| Formula | System | Functional | Remark | Forward rate per second, log10, at T = 125 °C | Forward rate per second, log10, at T = 400 °C | log10 k_reverse (s⁻¹) at 125 °C | log10 k_reverse (s⁻¹) at 400 °C |
|---|---|---|---|---|---|---|---|
| trivalent silicon defect (neighbors: 2 Ge + 1 Si) near the interface of Si-lattice-matched strained Si0.75Ge0.25(001) with a HfO2-on-SiO2 dielectric | 0.6 Å into the Si0.75Ge0.25 from interface 4, the lower (001) face of Si0.75Ge0.25 against SiO2, total charge 0, reaction: Si-F → bare Si + F in a nearby bond | RPBE + transition-state theory with a kT/h prefactor | one path at one site in one model; more than one step, with one saddle converged; not checked against measurements | -13.7 | -2.6 | 6.2 | 9.2 |